First-principles data

Task: estimate the DD-PBE0 on HSE06 geometries result for Ge on Al's site next to Y on Al's site in wurtzite AlN in P63mc (charge 0, spin 1/2, about C1 symmetry, nucleus: Al with 4 N at 1.83 to 1.91 Å, 3.19 Å from the atom with the most spin) (remark: this charge is never the stable one).
Answer: quadrupole coupling eQVzz/h of ²⁷Al 3.34 MHz and net spin on the atom (in its Voronoi cell) 0.009 electrons

Task: estimate the hybrid DFT (HSE06) result for an Y-on-Al substitution complexed with a Zr-on-Al substitution (Y_Al–Zr_Al) in alpha-aluminum oxide in #167 (charge 0, spin 1/2, about C3 symmetry, nucleus: Al with 6 O at 1.82 to 1.99 Å, 2.91 Å from the atom with the most spin, mean of 3 alike).
Answer: quadrupole coupling eQVzz/h of ²⁷Al 3.63 MHz, field-gradient asymmetry η 0.50, net spin on the atom (in its Voronoi cell) 0.002 electrons, net s spin on the atom (in its PAW sphere) 0.001 electrons and net d spin on the atom (in its PAW sphere) 0.001 electrons